Computed values

| formula | symmetry | case | experiment | method | remark | result |
|---|---|---|---|---|---|---|
| Co4Al3Sn | R-3m, no. 166 | - | - | r2SCAN meta-GGA | - | atomic volume 12.4 Å3/atom |
| Cu(CO)(HSO4) | P21/c, no. 14 | (2 0 -1)-oriented surface | - | r2SCAN+rVV10 | - | surface energy 0.17 J/m^2 |
| TiFeGe | P-62m, no. 189 | - | - | r2SCAN meta-GGA | - | E_form of the lowest-energy stoichiometric antisite pair 1.80 eV |
| MoSi2-type Hf2Cu | I4/mmm | (103) surface | - | r2SCAN meta-GGA | - | surface energy 1.95 J/m^2 |
| Ta2GaSi | P63/mmc, no. 194 | spin-restricted | - | r2SCAN meta-GGA | - | ΔEf -0.06 eV per atom |
| ZrTaCo4 | F-43m | (100) surface | - | r2SCAN meta-GGA | - | work function 4.37 eV |
| OsSi | Pm-3m, no. 221 | - | - | derived from r2SCAN, and from the RPA on the lowest face (on RPBE's orbitals, with r2SCAN's relaxation) | - | shear modulus × atomic spacing / surface energy (RPA) 14.6 |
| SrPd2As2 | I4/mmm | - | - | r2SCAN+rVV10 | - | ΔEf -0.85 eV per atom |
| Nb4NiBi2 | I4/mcm, no. 140 | - | - | r2SCAN meta-GGA | - | elongation of the crystal's equilibrium form 1.93; Wulff shape flatness 1; surface area fraction of the dominant form on the equilibrium crystal shape 70.5 %; Wulff-averaged surface energy 1.03 J/m^2; formation energy at a particle size of 5 nm 0.100 eV per atom; Wadell sphericity of the Wulff polyhedron 0.84 |
| Rh3Si4 | Pnma, no. 62 | - | density = 7.075 g/cm³ (orthorhombic, X-ray density) | r2SCAN meta-GGA | - | theoretical density 7.04 g/cc; energy above the convex hull of competing phases -3 meV/atom; cohesive energy Ec 5.74 eV per atom; DOS at EF 0.12 per eV per atom |
| Ag2(NO3)Br | Pnma | - | - | r2SCAN meta-GGA | - | ΔEf -0.34 eV per atom |
| Mg2Ni2Ta2O9(01-11) surface | P-3c1, no. 165 | - | - | r2SCAN+U | - | surface energy 1.32 J/m^2 |
| YHf2N3(1 0 -1) surface | C2/m, no. 12 | - | - | r2SCAN meta-GGA | on (10−1), C next to Hf, H to N | E_ads(dissociated CH4, adjacent fragments, r2SCAN) 0.52 eV |
| CaTb2Se4 | Pnma | - | - | HSE06 hybrid DFT | 4f levels left out | calculated bandgap energy 1.86 eV |
| Lu2Hf2O7 | C2/m, no. 12 | start: r²SCAN | - | GW (G₀W₀@r2SCAN) | - | calculated bandgap energy 6.30 eV |
| Ca2Ni3Si5 | Ibam, no. 72 | - | - | r2SCAN meta-GGA | - | calculated bandgap energy 0.00 eV |
| Na2BaSi4 | Ima2, no. 46 | - | - | r2SCAN+rVV10 | - | bulk modulus B0 30 GPa |
| Y2CSe | R-3m, no. 166 | - | - | HSE06 hybrid DFT | - | calculated bandgap energy 0.34 eV |
| Gd2Ru2O7 | Fd-3m, no. 227 | point defect F_i | - | r2SCAN meta-GGA | may include the filling of a band | binding energy of a single interstitial F atom 1.37 eV |
| NbPd9Cd2 | P4/mmm, no. 123 | - | - | r2SCAN meta-GGA | - | atomic volume 15.7 Å3/atom |
| Nb5B6(1 3 1) surface | Cmmm, no. 65 | - | - | r2SCAN meta-GGA | on (131), with the saddle 0.16 eV below the gas | DFT-r2SCAN reaction barrier for H2 dissociation starting from the free molecule and clean surface 0 eV |
| NaHg2O2I | P6222 | - | - | r2SCAN meta-GGA | - | calculated minimum direct band gap 2.09 eV |
| WReB(1 3 1) surface | Fmmm, no. 69 | - | - | the study of adsorption in BEEF-vdW (on RPBE's structures) | - | BEEF-vdW ensemble spread of the H* binding energy 0.07 eV; BEEF-vdW ensemble standard deviation of the CO adsorption energy 0.15 eV; BEEF-vdW error estimate for the adsorption energy of H relative to that of CO 0.09 eV |
| Ga2ZrI6 | R-3, no. 148 | - | - | HSE06 hybrid DFT | - | calculated bandgap energy 1.72 eV |